At the r2SCAN level, Sc3Zr2N5 (space group Immm) shows a magnetic moment per atom of 0.00 μ_B/atom. At the r2SCAN level, Zr4NiP (zirconium nickel phosphide) (space group P4/mcc, no. 124) shows a magnetic moment per atom of 0.00 μ_B/atom. According to r2SCAN, BaNpO4 (barium neptunium oxide) (space group Pbcm, no. 57) has a magnetic moment per atom of 0.00 μ_B/atom. At the revTPSS level, TaNi6Al intermetallic (space group P63/mmc, no. 194) shows a magnetic moment per atom of 0.00 μ_B/atom. According to HSE06+D3, defect chalcopyrite zinc gallium telluride (space group I-4, no. 82) has a magnetic moment per atom of 0.00 μ_B/atom. According to HSE06, BeCdSi2As4 (space group I-42m) has a magnetic moment per atom of 0.00 μ_B/atom. According to r²SCAN+U, LiMo2O4 (lithium molybdenum oxide) (space group Imma, no. 74) has a magnetic moment per atom of 0.00 μ_B/atom. According to r²SCANh, rhombohedral bismuth(III) telluride has a magnetic moment per atom of 0.00 μ_B/atom. At the r2SCAN level, Ni5B3 (nickel boride) (space group Cmcm, no. 63) shows a magnetic moment per atom of 0.00 μ_B/atom. According to HSE06+D3, indium gallium zinc oxide (ZnInGaO4) (space group P21/m, no. 11) has a magnetic moment per atom of 0.00 μ_B/atom. According to r2SCAN, Ti2AlN (space group P63/mmc) has a magnetic moment per atom of 0.00 μ_B/atom. According to r²SCAN+U, BaCrP2O8 (space group C2/m, no. 12) (remark: the magnetic order is undecided) has a magnetic moment per atom of 0.17 μ_B/atom. At the r²SCANh level, Al6Ge5 (aluminum germanide) (space group R-3c, no. 167) shows a magnetic moment per atom of 0.00 μ_B/atom. According to r2SCAN, Sr2Pt2Sn intermetallic (space group Fdd2, no. 43) has a magnetic moment per atom of 0.00 μ_B/atom. According to r²SCANh, Ti7Zn16SiO32 (space group C2/m, no. 12) has a magnetic moment per atom of 0.00 μ_B/atom. At the r2SCAN level, TmIr intermetallic (space group Pm-3m, no. 221) (remark: 4f moments left out; the magnetic order is undecided) shows a magnetic moment per atom of 0.00 μ_B/atom. At the PBEsol level, Ni3Sn-type InNi3 (remark: the magnetic order is undecided) shows a magnetic moment per atom of 0.13 μ_B/atom. According to r2SCAN, Fe2Ir intermetallic (space group I4/mmm, no. 139) has a magnetic moment per atom of 2.31 μ_B/atom. At the r2SCAN level, Ba3Zn2Ga intermetallic (space group C2/c, no. 15) shows a magnetic moment per atom of 0.00 μ_B/atom. According to r2SCAN, Ba2PbO4 (space group Pbam) has a magnetic moment per atom of 0.00 μ_B/atom. According to r²SCAN+rVV10, Rh8Li4SbTe3 (space group Pm-3m, no. 221) has a magnetic moment per atom of 0.21 μ_B/atom. According to vdW-DF3-opt2, Nb3Se2 (space group I4/mmm) has a magnetic moment per atom of 0.00 μ_B/atom. According to r2SCAN, VPd6Au intermetallic (space group P4/mmm, no. 123) has a magnetic moment per atom of 0.00 μ_B/atom. According to r2SCAN, Sc2CuGa3 intermetallic (space group Pmm2, no. 25) has a magnetic moment per atom of 0.00 μ_B/atom.